Formula  Symmetry  Case  Theory  Result
tetragonal SnRh₂Y  P4/mmm  neutral rhodium-on-yttrium antisite defect, 32 atoms/cell  DFT-PBEsol  average DOS within approximately ±0.4 eV of the Fermi level 0.576 states/eV per atom
tetragonal Pd₁₂Hf₂TiSc  I4/mmm  -  SevenNet-0 (machine-learned potential)  V/N 16 A^3/atom
K2B2ZrO6  R-3m  Sr substituting for K, 1 in 8  SevenNet-l3i5 (machine-learned potential)  substitutional energy -1.6 eV
monoclinic Pd₄Pt₃Hf  C2/m  titanium on the hafnium site, 1-in-4 replacement  r2SCAN+rVV10  average DOS within approximately ±0.4 eV of the Fermi level 0.790 states/eV per atom
PtTi₂  -  (100) slab, about 8 Å thick, with rhodium in place of the outermost platinum  DFT-r2SCAN  average DOS within approximately ±0.2 eV of the Fermi level 1.030 states/eV per atom
tetragonal Cd₂OTe  I4̄2d  -  DFT-HSE06  calculated energy gap 0.5 eV
Zr2VN2  C2/m  -  PBEsol+DMFT  largest lasting magnetic moment of any d shell in the paramagnetic regime 0.231 Bohr magnetons; largest instantaneous d-electron local moment 1.788 Bohr magnetons; effective mass enhancement 1.205
hexagonal Al₃CuY₃Si₂  P6̄2m  -  PET-OMAD-S (machine-learned potential)  bulk elastic modulus 87 GPa